Q: What does PBE0-D3(BJ) on r2SCAN+rVV10 geometries give for one He atom in non-crystalline HfAl₂O₅ (bottleneck in one glass cell, ring composition 4 Al + 4 O, center-to-nearest-atom distance 1.26 Å in the unperturbed host, shortest contact r(He···Al) = 1.84 Å) (remark: not checked against measurements; a learned potential made the glass; bonds of the glass change)?
A: The barrier to permeation (highest point of the easiest path through the glass, relative to the free gas) is 2.02 eV and the barrier to diffusion (highest point of the easiest path through the glass, relative to the lowest site) is 1.74 eV.

Task: estimate the rev-vdW-DF2 on r2SCAN+rVV10 geometries result for one N2 molecule in phosphosilicate glass with one P to eight Si (modelled as Si32P4O74) (at one cell's bottleneck, in a ring of 9 Si and 9 O atoms, centred 1.45 Å from the nearest atom of the undisturbed glass, closest contact N to O 2.60 Å) (remark: not checked against measurements; the glass is a bond-switching model).
Answer: barrier to permeation (highest point of the easiest path through the glass, relative to the free gas) 1.02 eV and barrier to diffusion (highest point of the easiest path through the glass, relative to the lowest site) 1.35 eV

Q: What does rev-vdW-DF2 on r2SCAN+rVV10 geometries give for one HF molecule in organosilicate glass (SiCOH) with two methyl groups to three Si (modelled as Si27C18O45H54) (at one cell's bottleneck, centred 2.19 Å from the nearest atom of the undisturbed glass, closest contact H to H 1.87 Å) (remark: not checked against measurements; the glass is a bond-switching model; a lower path may be missing)?
A: The barrier to permeation (highest point of the easiest path through the glass, relative to the free gas) is -0.15 eV and the barrier to diffusion (highest point of the easiest path through the glass, relative to the lowest site) is 0.41 eV.

Q: What does rev-vdW-DF2 on r2SCAN+rVV10 geometries give for one HCl molecule in amorphous silicon oxycarbide with 9% C and no H (modelled as Si42C10O64) (at one cell's bottleneck, in a ring of 12 Si, 1 C and 11 O atoms, centred 2.72 Å from the nearest atom of the undisturbed glass, closest contact H to O 1.94 Å) (remark: not checked against measurements; the glass is a bond-switching model; for the intact gas, which may also react with the glass; the top is approximate, as no saddle converged)?
A: The barrier to permeation (highest point of the easiest path through the glass, relative to the free gas) is -0.08 eV and the barrier to diffusion (highest point of the easiest path through the glass, relative to the lowest site) is 0.33 eV.

Task: estimate the r2SCAN on r2SCAN+rVV10 geometries result for one H2O molecule in non-crystalline Al₂SiO₅ (in the ring of 4 Al, 2 Si and 6 O forming one cell's limiting constriction, whose centre lies 1.58 Å from the nearest atom of the undistorted network, shortest contact 1.35 Å for H···O) (remark: not checked against measurements; a learned potential made the glass; for the intact gas, which may also react with the glass; a lower path may be missing).
Answer: barrier to permeation (highest point of the easiest path through the glass, relative to the free gas) 1.72 eV and barrier to diffusion (highest point of the easiest path through the glass, relative to the lowest site) 2.72 eV

Q: What does r2SCAN on r2SCAN+rVV10 geometries give for one Ar atom in borophosphosilicate glass with three B and two P to 14 Si (modelled as Si28B6P4O75) (at one cell's bottleneck, in a ring of 5 Si, 3 B, 2 P and 10 O atoms, centred 1.95 Å from the nearest atom of the undisturbed glass, closest contact Ar to B 2.56 Å) (remark: not checked against measurements; the glass is a bond-switching model)?
A: The barrier to permeation (highest point of the easiest path through the glass, relative to the free gas) is 1.39 eV and the barrier to diffusion (highest point of the easiest path through the glass, relative to the lowest site) is 1.41 eV.

Task: estimate the r2SCAN+rVV10 result for one N2 molecule in amorphous hydrogenated silicon carbonitride (a-SiCN:H) containing 39 at.% hydrogen (Si₃₆N₂₂C₂₈H₅₄ model) (remark: not checked against measurements; the glass is a bond-switching model; in some cells the top is approximate, as no saddle converged, or a lower path may be missing).
Answer: barrier to permeation (highest point of the easiest path through the glass, relative to the free gas, median over 5 cells) 0.48 eV, barrier to permeation with zero-point energy (highest point of the easiest path through the glass, relative to the free gas, median over 5 cells) 0.52 eV, barrier to diffusion (highest point of the easiest path through the glass, relative to the lowest site, median over 5 cells) 0.65 eV and barrier to diffusion with zero-point energy (highest point of the easiest path through the glass, relative to the lowest site, median over 5 cells) 0.67 eV

Q: What does r2SCAN+rVV10 give for one Ne atom in amorphous SiO₂ with one OH group per six Si atoms (Si₃₆O₇₅H₆ model) (diffusion bottleneck of a single cell, in an Si7O7 ring, centered 2.15 Å from the closest atom of the guest-free glass, closest contact d(Ne–O) = 2.52 Å) (remark: not checked against measurements; the glass is a bond-switching model)?
A: The barrier to permeation (highest point of the easiest path through the glass, relative to the free gas) is 0.20 eV, the barrier to diffusion (highest point of the easiest path through the glass, relative to the lowest site) is 0.36 eV and the zero-point correction to the barrier to permeation is 0.02 eV.

Q: What does rev-vdW-DF2 on r2SCAN+rVV10 geometries give for one Ar atom in amorphous SiO_x (x = 1.75) in a supercell of composition Si₄₀O₇₀ (diffusion bottleneck of a single cell, in an Si8O7 ring, centered 2.54 Å from the closest atom of the guest-free glass, closest contact d(Ar–O) = 2.77 Å) (remark: not checked against measurements; the glass is a bond-switching model)?
A: The barrier to permeation (highest point of the easiest path through the glass, relative to the free gas) is 0.59 eV and the barrier to diffusion (highest point of the easiest path through the glass, relative to the lowest site) is 0.86 eV.

Q: What does r2SCAN on r2SCAN+rVV10 geometries give for one He atom in hydrogenated amorphous silicon nitride (SiN:H) with 20% H (modelled as Si44N62H26) (at one cell's bottleneck, in a ring of 8 Si and 8 N atoms, centred 1.79 Å from the nearest atom of the undisturbed glass, closest contact He to H 1.99 Å) (remark: not checked against measurements; the glass is a bond-switching model)?
A: The barrier to permeation (highest point of the easiest path through the glass, relative to the free gas) is 0.74 eV and the barrier to diffusion (highest point of the easiest path through the glass, relative to the lowest site) is 0.63 eV.

Task: estimate the r2SCAN+rVV10 result for one Ar atom in non-crystalline TiO₂ (diffusion bottleneck of a single cell, in an Ti5O5 ring, centered 1.46 Å from the closest atom of the guest-free glass, closest contact d(Ar–O) = 2.40 Å) (remark: not checked against measurements; a learned potential made the glass; bonds of the glass change; a lower path may be missing).
Answer: barrier to permeation (highest point of the easiest path through the glass, relative to the free gas) 4.32 eV, barrier to diffusion (highest point of the easiest path through the glass, relative to the lowest site) 3.28 eV and zero-point correction to the barrier to permeation 0.04 eV

Q: What does r2SCAN+rVV10 give for one N2 molecule in a-C:H (36 at.% H, C₉₆H₅₄) (bottleneck of a single cell, C25 ring, center 1.52 Å from nearest unperturbed host atom, min. contact N–H 2.10 Å) (remark: not checked against measurements; the glass is a bond-switching model; for the intact gas, which may also react with the glass)?
A: The barrier to permeation (highest point of the easiest path through the glass, relative to the free gas) is 1.83 eV, the barrier to diffusion (highest point of the easiest path through the glass, relative to the lowest site) is 1.60 eV and the zero-point correction to the barrier to permeation is 0.06 eV.

Task: estimate the PBE0-D3(BJ) on r2SCAN+rVV10 geometries result for one N2 molecule in amorphous Si₄₀O₄₀N₁₈C₁₀H₁₄ cell representing SiOCN with 11 at.% H (at one cell's bottleneck, in a ring of 9 Si, 2 C, 4 N and 3 O atoms, centred 1.93 Å from the nearest atom of the undisturbed glass, closest contact N to H 2.42 Å) (remark: not checked against measurements; the glass is a bond-switching model; for the intact gas, which may also react with the glass).
Answer: barrier to permeation (highest point of the easiest path through the glass, relative to the free gas) 1.04 eV and barrier to diffusion (highest point of the easiest path through the glass, relative to the lowest site) 1.38 eV

Task: estimate the r2SCAN+rVV10 result for one NH3 molecule in non-crystalline SiO₂ (diffusion bottleneck of a single cell, in an Si10O10 ring, centered 2.48 Å from the closest atom of the guest-free glass, closest contact d(H–O) = 2.11 Å) (remark: not checked against measurements; a learned potential made the glass; a lower path may be missing).
Answer: barrier to permeation (highest point of the easiest path through the glass, relative to the free gas) 0.04 eV, barrier to diffusion (highest point of the easiest path through the glass, relative to the lowest site) 0.78 eV and zero-point correction to the barrier to permeation 0.11 eV

Q: What does r2SCAN on r2SCAN+rVV10 geometries give for one Kr atom in sp²-bonded amorphous BN (diffusion bottleneck of a single cell, in an B9N9 ring, centered 2.07 Å from the closest atom of the guest-free glass, closest contact d(Kr–N) = 2.60 Å) (remark: not checked against measurements; the glass is a bond-switching model; bonds of the glass change)?
A: The barrier to permeation (highest point of the easiest path through the glass, relative to the free gas) is 2.43 eV and the barrier to diffusion (highest point of the easiest path through the glass, relative to the lowest site) is 2.06 eV.

Task: estimate the r2SCAN+rVV10 result for one NH3 molecule in amorphous Si₂₈B₂₄N₅₄C₈H₁₀ cell representing SiBCN with 8 at.% H (at the bottleneck in one glass model, encircled by 3 Si, 4 B, 1 C and 6 N atoms, centred 1.67 Å from the closest atom of the undistorted host, tightest contact 1.84 Å from guest H to host N) (remark: not checked against measurements; the glass is a bond-switching model; for the intact gas, which may also react with the glass; a lower path may be missing).
Answer: barrier to permeation (highest point of the easiest path through the glass, relative to the free gas) 1.58 eV, barrier to diffusion (highest point of the easiest path through the glass, relative to the lowest site) 2.63 eV and zero-point correction to the barrier to permeation 0.15 eV

Q: What does rev-vdW-DF2 on r2SCAN+rVV10 geometries give for one Ar atom in non-crystalline Nb₂O₅ (diffusion bottleneck of a single cell, in an Nb6O6 ring, centered 1.82 Å from the closest atom of the guest-free glass, closest contact d(Ar–O) = 2.63 Å) (remark: not checked against measurements; a learned potential made the glass; bonds of the glass change; the top is approximate, as no saddle converged)?
A: The barrier to permeation (highest point of the easiest path through the glass, relative to the free gas) is 1.92 eV and the barrier to diffusion (highest point of the easiest path through the glass, relative to the lowest site) is 1.74 eV.

Task: estimate the PBE0-D3(BJ) on r2SCAN+rVV10 geometries result for one He atom in fluorosilicate glass (SiOF) with 7% F (modelled as Si36F8O68) (at one cell's bottleneck, in a ring of 12 Si and 12 O atoms, centred 2.53 Å from the nearest atom of the undisturbed glass, closest contact He to O 2.60 Å) (remark: not checked against measurements; the glass is a bond-switching model).
Answer: barrier to permeation (highest point of the easiest path through the glass, relative to the free gas) 0.01 eV and barrier to diffusion (highest point of the easiest path through the glass, relative to the lowest site) 0.06 eV

Q: What does PBE0-D3(BJ) on r2SCAN+rVV10 geometries give for one H2 molecule in non-crystalline MgSiO₃ (in the ring of 2 Mg, 3 Si and 5 O forming one cell's limiting constriction, whose centre lies 1.98 Å from the nearest atom of the undistorted network, shortest contact 1.96 Å for H···O) (remark: not checked against measurements; a learned potential made the glass; bonds of the glass change)?
A: The barrier to permeation (highest point of the easiest path through the glass, relative to the free gas) is 0.94 eV and the barrier to diffusion (highest point of the easiest path through the glass, relative to the lowest site) is 1.07 eV.

Task: estimate the r2SCAN+rVV10 result for one CO2 molecule in hydrogenated amorphous silicon carbide (a-SiC:H, 42 at.% H, Si₄₀C₄₄H₆₀ cell) (remark: not checked against measurements; the glass is a bond-switching model; for the intact gas, which may also react with the glass; in some cells the barrier is only a lower bound for its path).
Answer: barrier to permeation (highest point of the easiest path through the glass, relative to the free gas, median over 5 cells) 1.73 eV, barrier to permeation with zero-point energy (highest point of the easiest path through the glass, relative to the free gas, median over 5 cells) 1.76 eV, barrier to diffusion (highest point of the easiest path through the glass, relative to the lowest site, median over 5 cells) 1.69 eV and barrier to diffusion with zero-point energy (highest point of the easiest path through the glass, relative to the lowest site, median over 5 cells) 1.69 eV

Q: What does r2SCAN+rVV10 give for one Kr atom in non-crystalline AlN (closest guest–host pair Kr···Al at 2.35 Å, in one cell's bottleneck centred 1.99 Å from the nearest atom of the glass without the guest) (remark: not checked against measurements; a learned potential made the glass; bonds of the glass change; a lower path may be missing)?
A: The barrier to permeation (highest point of the easiest path through the glass, relative to the free gas) is 8.57 eV, the barrier to diffusion (highest point of the easiest path through the glass, relative to the lowest site) is 4.26 eV and the zero-point correction to the barrier to permeation is 0.03 eV.

Task: estimate the rev-vdW-DF2 on r2SCAN+rVV10 geometries result for one HCl molecule in OSG network (SiCOH) of composition Si₂₂C₂₂O₃₃H₆₆ with as many CH3 groups as silicon atoms (closest guest–host pair H···O at 1.68 Å, in one cell's bottleneck centred 1.96 Å from the nearest atom of the glass without the guest) (remark: not checked against measurements; the glass is a bond-switching model; one of the path's saddles is unconfirmed, so the barrier may be too low; a lower path may be missing).
Answer: barrier to permeation (highest point of the easiest path through the glass, relative to the free gas) 0.09 eV and barrier to diffusion (highest point of the easiest path through the glass, relative to the lowest site) 0.47 eV

Q: What does PBE0-D3(BJ) on r2SCAN+rVV10 geometries give for one H2O molecule in amorphous InGaZnO4 (remark: not checked against measurements; a learned potential made the glass; for the intact gas, which may also react with the glass; may be too low, as a cell with no path isn't counted; in some cells the gas reacts beyond the saddle)?
A: The barrier to permeation (highest point of the easiest path through the glass, relative to the free gas, median from one cell) is 2.73 eV and the barrier to diffusion (highest point of the easiest path through the glass, relative to the lowest site, median from one cell) is 2.99 eV.

Q: What does rev-vdW-DF2 on r2SCAN+rVV10 geometries give for one CH4 molecule in CH₂-bridged OSG (SiCOH) with CH₂ at 25% of the bridging sites (modeled as Si₃₂C₁₆O₄₈H₃₂) (at the diffusion bottleneck of one model cell, within a ring of 8 silicon, 3 carbon and 5 oxygen atoms, centred 1.76 Å from the nearest atom of the undistorted glass, with a closest contact of 1.90 Å between H and H) (remark: not checked against measurements; the glass is a bond-switching model)?
A: The barrier to permeation (highest point of the easiest path through the glass, relative to the free gas) is 0.85 eV and the barrier to diffusion (highest point of the easiest path through the glass, relative to the lowest site) is 1.17 eV.